Ge(GeH3)(SiH3)(OH)-GeH3 in water, bond at the dash intact, prior to any attack by B3LYP-D4/C-PCM -> r(Ge–Ge_leaving) 2.449 Å
amorphous SiO2 with 4.1 OH/nm², reaction O-[C4H12NSi]* + HfCpCl3 → O-Hf(C5H5)Cl2* + [C4H12NSi]Cl (HfCpCl3 = trichloro(cyclopentadienyl)hafnium) at a full inhibitor layer of bis(dimethylamino)dimethylsilane (bound by SiMe2(NMe2)2 + H* → SiC4H12N* + C2H7N; 2.1 per nm²), supercell area of 1.45 nm² by r²SCAN+rVV10 (remark: one patch of a glass that a learned potential made; the slab has a lower form) -> transition-state Si–Cl distance (reacting atoms) 2.35 Å, transition-state Hf–O distance (reacting atoms) 2.34 Å, transition-state Si–O distance (reacting atoms) 2.09 Å, transition-state Hf–Cl distance (reacting atoms) 2.48 Å
an isolated pair of neutral Sc and Sn atoms, lowest electronic state found, spin-unrestricted by scalar-relativistic r²SCAN -> ⟨S²⟩ value at R = 0.6 Å 3.76, ⟨S²⟩ value at R = 0.7 Å 3.76, ⟨S²⟩ value at R = 0.8 Å 3.77, ⟨S²⟩ value at R = 0.9 Å 3.77, ⟨S²⟩ value at R = 1 Å 3.77, ⟨S²⟩ value at R = 1.1 Å 3.77
gas-phase reaction Rh(hfac)(C2H4)2 + NH3 → Rh(NH2)(C2H4)2 + Hhfac, hfac: hexafluoroacetylacetonato by ωB97M-V//PBE0-D3(BJ) (remark: not checked against measurements) -> reaction enthalpy at 298 K 194.2 kJ/mol, reaction Gibbs free energy at 298 K and 1 bar 177 kJ/mol, reaction Gibbs free energy at 500 K and 1 bar 164 kJ/mol, reaction Gibbs free energy at 700 K and 1 bar 150 kJ/mol
amorphous HfO2 with 6.7 OH/nm², bis(ethylcyclopentadienyl)ruthenium adsorbed on a full inhibitor layer of acetic acid (bound by AcOH + OH* → C2H3O2* + H2O; 6.7 per nm²), less one molecule per cell,, supercell area of 1.19 nm² by ωB97M-V//r²SCAN+rVV10 (remark: not checked against measurements; one patch of a glass that a learned potential made) -> adsorption energy for molecular (undissociated) adsorption, negative if favorable -0.77 eV
Si-doped monoclinic ZrO2 (P21/c) with 6.25% of cation sites substituted, epitaxial constraint: polar phase (001), biaxial strain 0%, orientation of lowest energy for this phase, 1 SQS, Zr30Si2O64 by DFT-r2SCAN (remark: not checked against measurements) -> average clamped static dielectric constant 19.8, out-of-plane static permittivity at fixed strain, long axis along the film normal and twofold axis in plane 17.5, mean high-frequency relative permittivity 4.72, smallest eigenvalue of the static ε_r tensor at zero strain change 17.1, intermediate principal low-frequency dielectric constant at constant strain, ionic plus electronic 19.0, largest principal static ε_r at constant strain 23.2
self-trapped hole center in the peroxide configuration (q = +2) in amorphous In-Ga-Zn oxide (2:3:1 cation ratio), located within a few Å of an O atom contributing to the VBM, whose bonds were originally 1.90 and 1.92 Å to Zn and 2.07 Å to In by HISS (remark: a learned potential made the glass; not checked against measurements, and a related check on crystals missed; a single hole may be bound too weakly; one site in one model) -> defect correlation energy U_eff -0.64 eV
bare W(110), reaction C4H12NSi* + H2O → C4H13NOSi + H* at a full inhibitor layer of bis(dimethylamino)dimethylsilane (bound by SiMe2(NMe2)2 → SiC4H12N* + C2H6N*; 1.3 per nm²), 1.48 nm² cell by optB88-vdW//r²SCAN+rVV10 (remark: r2SCAN+rVV10 missed its lab check on layers' densities and losses) -> barrier height measured from the adsorbed state 0.27 eV, energy of the transition state with respect to the separated reactants 0.07 eV, max ΔE‡ from a minimum on the path 0.61 eV, ΔE_rxn (separated reactants → adsorbed products) -0.84 eV, overall reaction energy, separated reactants to separated products 0.45 eV, product desorption energy 1.29 eV